Computed values

Calculations on an O atom (bonded to 2 In and 1 Ga; 3.82 Å from the defect) at interstitial H (charge -1; as a hydroxyl; nearest metals Ga at 2.4 Å, In at 2.6 Å, In at 2.6 Å, Ga at 2.8 Å and In at 2.9 Å) in amorphous In-Ga oxide (In:Ga = 2:1) with DFT-r2SCAN (remark: such values missed their lab check; a learned potential made the glass; metals trap two of the electrons, and in HSE06 such forms are almost never as stable as charge +1) yield a ¹⁷O QCC (C_Q) of 4.42 MHz and a quadrupolar asymmetry of 0.76.

With r²SCAN with semicore states, we obtain for an O atom (bonded to 1 Ga and 2 Zn at 1.80 to 1.89 Å) in low-density amorphous InGaZnO₄ (4.75 g/cm³) (undefected host, quenched structure no. 8) (remark: such values missed their lab check; a learned potential made the glass) a ¹⁷O QCC (C_Q) of 3.65 MHz.

Calculations on an O atom (bonded to 1 In, 1 Ga and 1 Zn; 3.36 Å from the defect) at an O vacancy holding one H (charge -1; as H on metal; the missing O was bonded to 2 In and 2 Zn; nearest metals Zn at 1.5 Å, Zn at 2.1 Å, In at 2.5 Å, In at 2.5 Å and In at 2.9 Å) in a-InGaZnO (In:Ga:Zn = 2:1:1) with HSE06 on r²SCAN geometries (remark: such values missed their lab check; a learned potential made the glass; it may ionize in a larger cell; metals trap two of the electrons, and in HSE06 such forms are almost never as stable as charge +1; includes a lasting rearrangement of the glass) yield a ¹⁷O QCC (C_Q) of 3.71 MHz.

Calculations on an O atom (bonded to 4 In; 3.05 Å from the defect) at an O vacancy (charge +2; the missing O was bonded to 3 In; nearest metals In at 2.5 Å, In at 2.9 Å, In at 3.2 Å, In at 3.6 Å and In at 3.8 Å) in glassy In₂O₃ with DFT-r2SCAN (remark: such values missed their lab check; a learned potential made the glass; includes a lasting rearrangement of the glass) yield a ¹⁷O QCC (C_Q) of 2.67 MHz and a quadrupolar asymmetry of 0.72.

With HSE06 on r²SCAN geometries, we obtain for an O atom (bonded to 1 In, 2 Ga and 1 Zn; 2.48 Å from the defect) at an O vacancy holding one H (charge +1; as H on metal; the missing O was bonded to 1 Ga and 3 Zn; nearest metals Zn at 1.7 Å, Zn at 1.9 Å, Zn at 2.1 Å, Ga at 2.7 Å and In at 3.5 Å) in a-InGaZnO (In:Ga:Zn = 1:2:1) (remark: such values missed their lab check; a learned potential made the glass; the sign means little, as η is near 1) a ¹⁷O QCC (C_Q) of -2.47 MHz.

Calculations on an O atom (bonded to 1 In and 3 Ga at 1.98 to 2.29 Å) in amorphous In-Ga oxide (In:Ga = 1:5) (defect-free, quenched sample 1) with HSE06 on r²SCAN geometries (remark: such values missed their lab check; a learned potential made the glass; the sign means little, as η is near 1) yield a ¹⁷O QCC (C_Q) of 0.92 MHz.

With DFT-r2SCAN, we obtain for an O atom (bonded to 3 In and 1 Zn; 3.45 Å from the defect) at an O vacancy holding one H (charge +1; as H on metal; the missing O was bonded to 2 In and 2 Zn; nearest metals Zn at 2.0 Å, In at 2.1 Å, In at 2.4 Å, Zn at 2.6 Å and Zn at 3.1 Å) in amorphous In-Ga-Zn oxide (In:Ga:Zn = 3:1:1) (remark: such values missed their lab check; a learned potential made the glass) a ¹⁷O QCC (C_Q) of 1.77 MHz and a quadrupolar asymmetry of 0.70.

With HSE06 on r²SCAN geometries, we obtain for an O atom (bonded to 3 In; 3.24 Å from the defect) at interstitial H (charge +1; as a hydroxyl; nearest metals In at 2.4 Å, In at 2.6 Å, In at 2.8 Å, In at 2.9 Å and In at 3.4 Å) in amorphous In-Ga-Zn oxide (In:Ga:Zn = 3:1:2) (remark: such values missed their lab check; a learned potential made the glass) a ¹⁷O QCC (C_Q) of 5.26 MHz.

With HSE06 on r²SCAN geometries, we obtain for an O atom (bonded to 2 Ga; 2.80 Å from the defect) at an O vacancy holding two H (charge 0; as two H on metals; the missing O was bonded to 2 In, 1 Ga and 1 Zn; nearest metals Zn at 1.9 Å, Ga at 2.1 Å, In at 2.5 Å, In at 3.1 Å and In at 3.6 Å) in amorphous In-Ga-Zn oxide (In:Ga:Zn = 3:2:1) (remark: such values missed their lab check; a learned potential made the glass) a ¹⁷O QCC (C_Q) of 4.83 MHz.

Calculations on an O atom (bonded to 2 Ga and 1 Zn at 1.81 to 1.97 Å) in a-InGaZnO (In:Ga:Zn = 1:3:6) (undefected host, quenched structure no. 1) with LAK on r²SCAN geometries (remark: such values missed their lab check; a learned potential made the glass) yield a ¹⁷O QCC (C_Q) of 5.35 MHz.

Calculations on an O atom (bonded to 2 In and 1 Ga; 3.55 Å from the defect) at an O vacancy (charge 0; the missing O was bonded to 3 In; nearest metals In at 1.8 Å, In at 2.2 Å, In at 2.3 Å, In at 2.8 Å and Ga at 3.8 Å) in amorphous In-Ga oxide (In:Ga = 3:1) with DFT-r2SCAN (remark: such values missed their lab check; a learned potential made the glass; the sign means little, as η is near 1) yield a ¹⁷O QCC (C_Q) of 3.43 MHz and a quadrupolar asymmetry of 0.92.

With HSE06 on r²SCAN geometries, we obtain for an O atom (bonded to 3 In and 1 Zn; 2.64 Å from the defect) at an O vacancy holding one H (charge +1; as H on metal; the missing O was bonded to 4 In and 1 Zn; nearest metals Zn at 1.9 Å, In at 2.4 Å, In at 2.6 Å, In at 2.8 Å and In at 2.8 Å) in amorphous In-Zn-O with In:Zn = 5:1 (remark: such values missed their lab check; a learned potential made the glass) a ¹⁷O QCC (C_Q) of -1.95 MHz.

With HSE06 on r²SCAN geometries, we obtain for an O atom (bonded to 1 In, 2 Ga and 1 Zn at 1.93 to 2.22 Å) in a-InGaZnO (In:Ga:Zn = 4:2:3) (undefected host, quenched structure no. 1) (remark: such values missed their lab check; a learned potential made the glass) a ¹⁷O QCC (C_Q) of -2.33 MHz.

With DFT-r2SCAN, we obtain for an O atom (bonded to 1 In and 2 Ga; to 3 Ga without the defect; 2.52 Å from the defect) at interstitial H (charge -1; as H on metal; nearest metals Ga at 1.5 Å, Ga at 1.9 Å, Ga at 3.1 Å, Ga at 3.6 Å and In at 3.8 Å) in a-InGaZnO (In:Ga:Zn = 2:3:1) (remark: such values missed their lab check; a learned potential made the glass; usually not the lowest form at this charge; includes a lasting rearrangement of the glass) a ¹⁷O QCC (C_Q) of 2.66 MHz and a quadrupolar asymmetry of 0.51.

Calculations on an O atom (bonded to 2 In, 1 Ga and 1 Zn at 1.87 to 2.24 Å) in a-InGaZnO (In:Ga:Zn = 4:1:1) (undefected host, quenched structure no. 4) with r²SCAN with semicore states (remark: such values missed their lab check; a learned potential made the glass) yield a ¹⁷O QCC (C_Q) of 1.93 MHz.

With LAK on r²SCAN geometries, we obtain for an O atom (bonded to 2 In and 2 Zn; 2.82 Å from the defect) at an O vacancy (charge +2; the missing O was bonded to 2 In and 2 Zn; nearest metals Zn at 1.8 Å, Zn at 2.4 Å, In at 2.6 Å, Zn at 2.6 Å and In at 2.7 Å) in amorphous In-Zn-O with In:Zn = 1:3 (remark: such values missed their lab check; a learned potential made the glass) a ¹⁷O QCC (C_Q) of 4.77 MHz.